Calculated properties

| compound | space group | system | method | remark | result |
|---|---|---|---|---|---|
| CH3OH + F → CH3O + HF reaction with all species adsorbed on Mo(321) | - | - | RPBE//rev-vdW-DF2 | - | energy barrier measured from the isolated adsorbed reactants 0.78 eV |
| β-silicon nitride | P6_3/m | Cd substituting for Si, charge -2, atom: Si with 4 N at 1.63 to 1.76 Å, 3.0 Å from the defect | r2SCAN ΔSCF | such values missed their lab check; the frozen core may make Si's shifts 10 to 20% too large | Si 2p core-level shift relative to the perfect crystal -1.49 eV; initial-state contribution to the Si 2p core-level shift relative to the perfect crystal -1.48 eV; final-state term of the Si 2p CLS (referenced to the defect-free bulk) -0.01 eV |
| gaseous GeMe2(tBu)⁺ | - | singlet, cation of: (tert-butyl)dimethylgermanium | ωB97X-D3(BJ) | - | minimum Ge–C distance between central atom and ligand 1.913 Å; longest centre–ligand distance r_max(Ge–C) 1.939 Å; minimum bond angle θ(C–Ge–C) 119 °; largest C–Ge–C bond angle 121 ° |
| loss of one Cl atom from adsorbed CH3Cl to the Ru(0001) surface, leaving CH3* and Cl* | - | - | RPBE//rev-vdW-DF2 | - | energy barrier for the surface reaction from the adsorbed initial state 0.92 eV; E_TS relative to the gas-phase reactant 0.93 eV |
| bare TiN(100) | - | tetrakis(dimethylamido)molybdenum adsorbed on a full inhibitor layer of acetylacetone (enol) (bound by Hacac → C5H7O2* + ½ H2; 3.4 per nm²), less one molecule per cell,, 1.78 nm² cell, gas at 10 Pa | transition-state theory on r2SCAN+rVV10 | not checked against measurements; with estimated vibrations | log10(θ) at adsorption-desorption equilibrium for the intact molecule, 250 °C, reactions ignored -8.9 |
| the aqueous equilibrium [In(H2O)6]³⁺ + NCS⁻ ⇌ [In(NCS)(H2O)5]²⁺ + H2O | - | ligand, in any protonation state: thiocyanate | DLPNO-CCSD(T)/CBS//B3LYP-D4 plus ωB97M-V/SMD solvation with no outer waters | the same calculation in ωB97M-V/SMD missed its lab check; the method's mean absolute error on like measurements is 9.5 log units | decadic logarithm of the complexation constant at 25 °C 9.0 |
| formation of surface-bound Al(N(CH3)2) and N(CH3)2 fragments from adsorbed Al(N(CH3)2)2 on the (111) face of Al3Sc terminated by aluminum and scandium | - | - | rev-vdW-DF2 | this method puts whole depositions too far uphill | ΔE of reaction with adsorbates at infinite separation 0.39 eV |
| amorphous In-Ga-Zn oxide (In:Ga:Zn = 2:1:3) | - | O atom (bonded to 2 In and 1 Ga; 3.68 Å from the defect) at interstitial H (charge -1; as H on metal; nearest metals Zn at 1.6 Å, Zn at 1.9 Å, Zn at 2.8 Å, Zn at 3.0 Å and In at 3.1 Å) | HSE06 on r2SCAN geometries | such values missed their lab check; a learned potential made the glass; the structure isn't a minimum in HSE06; usually not the lowest form at this charge | nuclear quadrupole coupling constant C_Q of ¹⁷O 4.80 MHz |
| α-cristobalite SiO2(101) with 4.9 single silanols per nm² | - | reaction O-SiH2(NHtBu)* + NH3 → O-SiH2(NH2)* + tBuNH2 (co-reactant's ligand exchange; following O-H* + SiH2(NHtBu)2 → O-SiH2(NHtBu)* + tBuNH2; the grafted Si is bonded to one O of the surface), 1.63 nm² cell | r2SCAN+rVV10 | - | new Si-N bond length in the product 1.75 Å; new H-O bond length in the product 0.97 Å |
| one Zr atom on free-standing monolayer 1H-NbS2 with two S vacancies, one in each face and as close as they can be | - | where it lands | rev-vdW-DF2 | the same calculation in r2SCAN+rVV10 missed its lab check | atom–sheet distance, measured from the sheet's mid-plane 2.20 Å |
| gaseous Ru(C4H6)(CO) | - | name: (butadiene)(carbonyl)ruthenium | ωB97M-V//ωB97X-D3(BJ) | - | cation energy change on optimisation from the neutral molecule's geometry -0.69 eV; energy of the optimised anion relative to the vertically formed anion -0.25 eV |
| an isolated pair of neutral Be and Co atoms | - | lowest electronic state found, spin-unrestricted | scalar-relativistic r2SCAN | - | expectation value of S² at a separation of 1.4 Å 0.87; expectation value of S² at a separation of 1.5 Å 0.99; expectation value of S² at a separation of 1.6 Å 1.17 |
| Al(Me-amd)(C2H5)2* → Al(Me-amd)(C2H5)* + C2H5* on the Al/Ir-terminated IrAl(110) surface | - | Me-amd: N,N'-dimethylacetamidinate | rev-vdW-DF2 | this method missed its lab check | energy barrier for the surface reaction from the adsorbed initial state 0.01 eV; E_TS relative to the gas-phase reactant -2.13 eV |
| gas-phase dissociation Mg(OEt)2⁻ → Mg(OEt)⁻ + OEt | - | - | ωB97M-V//ωB97X-D3(BJ) | not checked against measurements; a structure keeps a stray imaginary mode | 0 K dissociation energy 3.03 eV |
| gas-phase reaction Co(MeCp)2 + H2 → Co(MeCp)H + MeCpH | - | - | ωB97M-V//PBE0-D3(BJ) | not checked against measurements; unsure, as CCSD(T) disagrees; a ground state's spin is unsure | reaction enthalpy at 298 K 148.7 kJ mol⁻¹; Δ_rG (298 K, 1 bar) 122 kJ mol⁻¹; Δ_rG (500 K, 1 bar) 105 kJ mol⁻¹; Δ_rG (700 K, 1 bar) 88 kJ mol⁻¹ |
| carbon (C) | Fd-3m | F on a lattice site, charge 0, spin 3/2, about C3v symmetry, nucleus: C with 4 C at 1.53 to 1.55 Å, 2.32 Å from the atom with the most spin, mean of 6 alike | r2SCAN on HSE06 geometries | a state with opposed spins is lower; not HSE06's ground state; in a test radical the isotropic part was over 25% off the all-electron value | A_iso(¹³C) 14.1 MHz; anisotropic ¹³C HFC A_aniso (A∥ = A_iso + 2A_aniso) 1.53 MHz |
| amorphous MoO3 with 4.1 OH/nm² (model of the native oxide on Mo) | - | reaction Hf(NMe2)4 → Hf(NMe2)3* + NMe2* (Hf(NMe2)4 = tetrakis(dimethylamido)hafnium) at a full inhibitor layer of aniline (bound by aniline + OH* → C6H6N* + H2O; 2.7 per nm²), lateral cell area 1.46 nm², under 10 Pa of gas | transition-state theory on HSE06-D3(BJ)//r2SCAN+rVV10 | not checked against measurements; a structure isn't fully relaxed; from a constrained structure, not a true saddle; one patch of a glass that a learned potential made; the product can fall back, so it assumes a further step that takes 1 s; with estimated vibrations | log10(r_net / s⁻¹) per site at 150 °C, competing reactions neglected -4.7; log10(r_net / s⁻¹) per site at 250 °C, competing reactions neglected -3.7; log10(r_net / s⁻¹) per site at 350 °C, competing reactions neglected -4.5 |
| a free-standing (100) film of 8 cation layers cut from anatase (I41/amd) TiO2 | - | 2×1 cell, with 7 HF taken up on each face per 72 Å² cell | PBEsol on r2SCAN+rVV10 geometries | not checked against measurements; these methods wrongly put other TiO2 phases below rutile | 0 K formation energy E_f relative to bulk rutile (P42/mnm) and HF(g) -347.8 meV per cation; total energy of the uncleaved crystal relative to that of bulk rutile (space group P42/mnm) -63.4 meV per cation |
| InGaZnO4 in a low-density amorphous state at 4.75 g/cm³ | - | O atom (bonded to 2 In and 1 Ga; 3.34 Å from the defect) at interstitial H (charge +1; as a hydroxyl; nearest metals Ga at 2.4 Å, In at 2.6 Å, Zn at 2.8 Å, Ga at 3.2 Å and Zn at 3.3 Å) | HSE06 on r2SCAN geometries | such values missed their lab check; a learned potential made the glass | nuclear quadrupole coupling constant C_Q of ¹⁷O 6.15 MHz |
| one Nb-for-Si substitution 4.5 Å deep in CoSi2(111) with Si termination | - | - | r2SCAN+rVV10 on rescaled rev-vdW-DF2 geometries | the same calculation in rev-vdW-DF2 missed its lab check on pure metals; the thin clean slab is slightly more stable with its upper planes slid | substitution energy of Nb for Si relative to bulk Nb and bulk Si 0.65 eV; energy change on moving the impurity to this site from an equivalent site 6.1 Å below the surface 0.04 eV |
| dissociation of SiHOCH3* into SiOCH3* and H* on the Si-terminated HfSi(210) surface (lattice parameters b < c < a) | - | - | rev-vdW-DF2 | not checked against measurements | ΔE of reaction with adsorbates at infinite separation 0.26 eV |
| PF3* ⟶ PF2* + F* dissociation on the mixed Ru/Si-terminated (110) facet of RuSi (CsCl type) | - | - | optB88-vdW//rev-vdW-DF2 | not checked against measurements | ΔE of reaction with adsorbates at infinite separation -0.08 eV |
| pristine cobalt (0001) substrate | - | N atom (in C6H18N3Si; bonded to 2 C and Si) of reacted SiH(NMe2)3 (split into C6H18N3Si (on Co) and H (on Co)), at a coverage of 1.19/nm² | RPBE ΔSCF on r2SCAN+rVV10 geometries | its lab check passed, but had no case like this; other products may be lower; the hole is probably overscreened in this small cell | N 1s core-level binding energy (CLBE, Fermi-level reference, aligned to one measured peak) 398.46 eV |
| the transition state of the gas-phase silylation WCl5 + SiH2Cl2 → W(SiHCl2)Cl4 + HCl | - | doublet path | ωB97X-D3(BJ) | - | r_W–Cl (breaking bond) 2.52 Å; W–Cl Mayer BO (bond being broken) 0.62; r_H–Si (breaking bond) 1.96 Å; H–Si Mayer BO (bond being broken) 0.19; forming W–Si bond length 2.67 Å; MBO(W···Si) for the bond being formed 0.68 |
| amorphous In-Ga-Zn oxide (In:Ga:Zn = 3:1:2) | - | Zn atom (bonded to 4 O; 2.34 Å from the defect) at interstitial H (charge -1; as H on metal; nearest metals In at 1.8 Å, Ga at 2.2 Å, Zn at 2.3 Å, In at 3.1 Å and In at 3.3 Å) | DFT (r2SCAN) | not checked against measurements; a learned potential made the glass; usually not the lowest form at this charge; without the cell's charged background, about 0.2 eV higher per unit of positive charge; with the core hole its sign may differ | Zn 1s binding energy shift in the initial-state approximation, relative to the Zn mean in the pristine film -0.05 eV; Zn 1s binding energy shift in the initial-state approximation, relative to the same atom without the defect -0.13 eV |
| gas-phase dissociation As(SiMe3)Cl2 → As(SiMe3)Cl + Cl | - | - | ωB97M-V//ωB97X-D3(BJ) | not checked against measurements | 0 K bond dissociation energy 3.25 eV |
| borophosphosilicate glass with three B and two P to 14 Si (modelled as Si28B6P4O75) | - | one HCl molecule | r2SCAN on r2SCAN+rVV10 geometries | not checked against measurements; the glass is a bond-switching model; for the intact gas, which may also react with the glass | solution energy E_sol at the lowest-energy site (gas-phase reference, negative = bound, median over 5 simulation cells) -0.30 eV |
| romarchite (stannous oxide) | - | Ta interstitial | DD-RSH-CAM | an unsure finite-size correction; a lower state may be missing; spin-orbit coupling matters here, and is left out; less sure for a partly filled d or f shell; a charge may not be stable; the host's gap may be too wide; this method missed its lab check | transition level ε(3+/2+) measured from the VBM 0.15 eV; transition level ε(3+/2+) measured down from the CBM 0.35 eV; transition level ε(2+/+) measured from the VBM 0.28 eV; transition level ε(2+/+) measured down from the CBM 0.22 eV; transition level ε(+/0) measured from the VBM 0.32 eV; donor ionization energy (+/0) 0.18 eV |
| hydroxyl-covered monoclinic ZrO2(-111) with a bridging OH density of 4.5 × 10¹⁴ cm⁻² | - | Cl atom (bonded to Si, and to Zr of the surface) of intact adsorbed SiMe3Cl, at a coverage of 0.75/nm² | r2SCAN+rVV10 | at best metastable, as a reacted form is lower | Cl–Si bond length 2.10 Å; Cl–Zr bond length to the surface 3.04 Å; perpendicular height above the outermost heavy atom of the adsorbate-free substrate 1.3 Å |
| second transition state in the aqueous cleavage of the Si-F bond of SiF3-F by H3PO4 | - | 3 further explicit waters, etchant at 1 mol/L, associative path; at this point: Si-O forms | ωB97M-V/SMD//B3LYP-D4 | - | WBI(Si–F_leaving) 0.53; intrinsic atomic orbital partial charge on the central silicon atom 2.05 e; IAO charge on the leaving F -0.62 e; Wiberg bond index (WBI) for the incipient Si–O bond 0.05 |
| GaN (wurtzite), La content 16.7% of cation sites | - | (0001) film, equibiaxial strain -2%, one SQS realization, cell contents Ga40La8N48 | r2SCAN+rVV10 | - | crystal volume per cation-sublattice site 24.69 Å3; c/a 1.666; average internal parameter u 0.3737; σ_in-plane, mean (+ tensile, − compressive) -6.7 GPa |
| Pca21-phase Hf0.5Zr0.5O2 with scandium on 6.25% of its cation sites, 1.56% of its O sites vacant to compensate and a further 1.56% vacant without compensation | - | zero stress, single Hf15Zr15Sc2O62 SQS, single domain, axis 1 ∥ long axis, axis 3 ∥ P (fluorite reference) | DFT (PBEsol) | not checked against measurements | piezoelectric constant e33 -1.45 C m⁻²; piezoelectric constant e31 -1.31 C m⁻²; piezoelectric constant e32 -1.47 C m⁻²; piezoelectric constant e15 -0.21 C m⁻²; piezoelectric constant e24 0.64 C m⁻² |